According to ωB97X-D3(BJ), gaseous PtCl2(tmeda)⁻ (doublet, in loosely held pieces, anion of: dichloro(tetramethylethylenediamine)platinum) has a Hirshfeld charge on the Pt atom of -0.04 e, a Hirshfeld charge on each Cl atom of -0.40 e, a Hirshfeld spin population on the Pt atom of 0.81 and a Hirshfeld spin population on each Cl atom of 0.10.
At the optB88-vdW//rev-vdW-DF2 level, NH2 adsorbed on Ru(10-15) precovered with 1.2 dmbd per nm² (1.69 nm² cell, dmbd: 2,3-dimethylbutadiene) (remark: the same calculation in rev-vdW-DF2 missed its lab check on clean surfaces) shows a formation energy (against NH3(g) and H2(g)) of -1.27 eV.